{"compound": "3C-SiC", "space_group": "F-43m", "system": "Ir on Si's site, 3C polytype, charge 0, spin 1/2, about Cs symmetry", "method": "PBEsol on HSE06 geometries", "remark": "probably depends on the cell's size", "integrated spin density summed over all C sites [electrons]": 0.35, "integrated spin density summed over all Ir sites [electrons]": 0.11, "integrated spin density summed over all Si sites [electrons]": 0.54}